First-principles data

Task: estimate the LAK on r2SCAN geometries result for an O atom (bonded to 4 In; 3.95 Å from the defect) at an O vacancy (charge 0; the missing O was bonded to 2 In and 2 Zn; nearest metals In at 1.7 Å, Zn at 1.9 Å, In at 2.1 Å, Zn at 2.1 Å and Ga at 3.4 Å) in low-density amorphous InGaZnO<sub>4</sub> (5.24 g/cm³) (remark: such values missed their lab check; a learned potential made the glass).
Answer: quadrupole coupling C_Q of ¹⁷O -2.12 MHz

Q: What does r2SCAN give for 7 atomic layers of N-terminated rocksalt TaN(111) between CsCl-type IrAl(110) leads (bottom-up layer order, 8:12:8 surface meshes in the common cell, largest strain 3.2%, in-plane misorientation of close-packed rows 7° between layers 1 and 2 and 7° between layers 2 and 3) (remark: this method missed its lab check; an idealized interface; a layer is distorted or partly rebuilt; a lower structure may exist)?
A: The work of adhesion (between the TaN and the upper IrAl) is 1.50 J/m².

Q: What does PBE0-D3(BJ)//ωB97X-D3(BJ) give for the gas-phase dissociative electron attachment e⁻ + HNEtMe → NHEt + CH3⁻ (parent molecule: ethylmethylamine) (remark: not checked against measurements)?
A: The thermochemical threshold energy at 0 K is 3.40 eV.

Q: What does HSE06 give for Cl migration by the interstitial mechanism in MgO (Fm-3m) (path: the lowest for long-range travel, charge +1) (remark: not checked against measurements)?
A: The migration barrier is 2.21 eV, the migration volume (positive if pressure raises the barrier) is -1.0 Å³, the slope of the migration barrier with tensile biaxial strain in the (001) plane (minimum over orientations) is -137 meV/%, the slope of the migration barrier with tensile biaxial strain in the (001) plane (maximum over orientations) is 90 meV/%, the slope of the migration barrier with tensile strain under uniaxial stress along [110] (minimum over orientations) is -130 meV/% and the slope of the migration barrier with tensile strain under uniaxial stress along [110] (maximum over orientations) is 43 meV/%.

Q: What does PBEsol ΔSCF on r2SCAN+rVV10 geometries give for a C atom (bonded to 3 H and C) of intact adsorbed RuCpEt(CO)2 on Mo(110)-(2×1) with 0.5 ML of O in threefold hollow sites (adsorbed at an areal density of 0.89/nm²) (remark: its lab check passed, but had no case like this)?
A: The core-level C 1s binding energy (from the Fermi level, calibrated to one measured line) is 284.30 eV.

Task: estimate the harmonic transition-state theory on optB88-vdW//rev-vdW-DF2 result for dissociation of adsorbed CH<sub>2</sub>CHC into CHCHC* and H* on Al-terminated Al<sub>3</sub>Ti(110) (remark: the same calculation in rev-vdW-DF2 missed its lab check on barriers).
Answer: log10 of the forward rate constant in s⁻¹ (200 °C) 0.6, log10 of the forward rate constant in s⁻¹ (300 °C) 2.9, log10 of the forward rate constant in s⁻¹ (400 °C) 4.5 and log10 of the backward rate constant in s⁻¹ (300 °C, per site at unit coverages) 4.0

Q: What does r2SCAN with HSE06 band edges give for a substitutional As impurity at the Ba site in rhombohedral barium titanium oxide (each chemical potential set to the energy per atom of the pure element) (remark: not checked against measurements)?
A: The formation energy with Fermi level in mid gap is 4.92 eV and the most stable charge with Fermi level in mid gap is 1 e.

Q: What does RPBE//rev-vdW-DF2 give for cleavage of chlorine from surface-bound Al(C<sub>2</sub>H<sub>5</sub>)<sub>3</sub>Cl, with Al(C<sub>2</sub>H<sub>5</sub>)<sub>3</sub> and Cl both staying adsorbed, on θ-CuAl<sub>2</sub>(001) terminated by aluminum (remark: the saddle is mainly another motion than the bond's breaking)?
A: The activation barrier from the adsorbed reactant is 0.61 eV.

Q: What does ωB97M-V//ωB97X-D3(BJ) give for ion-pair production in the gas phase (e + SiHF → SiH⁺ + F⁻ + e) (remark: not checked against measurements)?
A: The thermochemical threshold energy at 0 K is 10.61 eV.

Q: What does r2SCAN+rVV10 give for an isolated slab with 5 metal-atom layers built from bulk Fm-3m ZrO<sub>2</sub> in the (111) orientation (H<sub>2</sub>O coverage of 4 per 45 Å² on each side) (remark: not checked against measurements; the film left that phase as it relaxed, and what it became depends on the search)?
A: The excess stress per face along the cell's 7.18 Å edge (positive if tensile) is -0.60 N/m, the excess stress per face perpendicular to the cell's 7.18 Å edge (positive if tensile) is -0.98 N/m and the magnitude of the shear excess stress per face along the cell's 7.18 Å edge is 0.34 N/m.

Q: What does r2SCAN on r2SCAN+rVV10 geometries give for the reaction B-O + HCl → B-Cl + H-O of one molecule with one B-O bond in borophosphosilicate glass (BPSG) with 3 B and 2 P atoms per 14 Si atoms (Si<sub>28</sub>B<sub>6</sub>P<sub>4</sub>O<sub>75</sub> cell) (at a single typical bond 1.36 Å long, where the attacked boron has 3 B–O bonds and the leaving oxygen has 1 O–B and 1 O–Si bonds 137° apart) (remark: barely checked against measurements; the glass is a bond-switching model; probably about 0.2 eV too low, to judge by coupled cluster on molecules; the attacked bond doesn't fully break)?
A: The transition-state energy (relative to the free gas and the empty glass) is 1.46 eV and the activation barrier (from the molecule's lowest state beside the bond) is 1.28 eV.

Task: estimate the r2SCAN+rVV10 result for gold adatom on free-standing single-layer 1T-HfSe<sub>2</sub> (remark: not checked against measurements).
Answer: binding energy of the free neutral atom to the sheet (positive if bound) 1.58 eV